Simulation summary

We ran RPBE//rev-vdW-DF2 on the surface reaction CHCHCHCHCHCO_ads → CHCHCHCHCH_ads + CO_ads over Rh(100) (remark: not checked against measurements) and found that its reaction energy for separately adsorbed reactants and products is -0.70 eV.
We ran RPBE//rev-vdW-DF2 on the dissociation N₂O* → NO* + N* on the Mo(110) surface precovered with 1.1 toluene molecules per nm² (1.75 nm² cell) (remark: not checked against measurements; an adsorbed state may be short-lived; it may split as it lands) and found that its reaction energy for separately adsorbed reactants and products is -2.30 eV.
We ran rev-vdW-DF2 on the loss of one H atom from adsorbed CH₃CH₂OH to the Ir(111) surface, leaving CH₃CHOH* and H*, at a CO precoverage of 7.8 per nm² (1.03 nm² cell) (remark: not checked against measurements; the layer rearranges into a higher form than its reference, and a lower one may exist) and found that its reaction energy for separately adsorbed reactants and products is 0.17 eV.
We ran RPBE//rev-vdW-DF2 on cleavage of fluorine from surface-bound PF₃, with PF₂ and F both staying adsorbed, on Ni₂Al₃(10-11) terminated by aluminum (remark: not checked against measurements; an adsorbate has partly split) and found that its reaction energy for separately adsorbed reactants and products is -0.94 eV.